Simulation summary

As measured, unstrained MgSe (zinc blende, F-43m) has a band gap of 4.05 eV (300 K). Within HSE06, zinc-blende MgSe [F-43m] (+1.5% biaxial strain in the (001) plane) is found to have a calculated band gap Eg of 3.53 eV.
Co3NiPd3 [No. 107] was studied in MACE-MPA-0 (machine-learned potential) (remark: without LO-TO splitting), where its highest phonon wavenumber at q = 0 (without LO–TO splitting) equals 227 cm⁻¹.
Within PBEsol, Al2Ni5Pt [No. 139] is found to have a magnetic moment per atom of 0.17 μB/atom.
Within r²SCAN+rVV10, AgCa2Pd4Sb3 [No. 115] (remark: doubtful: it includes the strain energy of another functional's geometry) is found to have an E_form of -0.70 eV/atom.